Calculated properties

Ge0.05Si0.14As0.3Se0.51 glass by r²SCAN with HSE06's shift (remark: a learned potential made the glass; this method failed a lab check: Tauc gap, between like materials) => calculated band gap energy by the Tauc method 1.524 eV
hafnium zirconium oxynitride glass (Zr/(Hf+Zr) = 0.49, N/(N+O) = 0.05) by r²SCAN with HSE06's shift (remark: a learned potential made the glass) => calculated band gap energy by the Tauc method 4.404 eV, index of refraction (n) for 633 nm light 2.205
Zr0.76Si0.13Al0.11O1.94 glass by r²SCAN with HSE06's shift (remark: a learned potential made the glass) => calculated band gap energy by the Tauc method 5.284 eV, index of refraction (n) for 633 nm light 2.066
Sn0.73W0.16In0.11O2.1 glass by r²SCAN with HSE06's shift (remark: a learned potential made the glass) => calculated band gap energy by the Tauc method 3.169 eV, index of refraction (n) for 633 nm light 2.078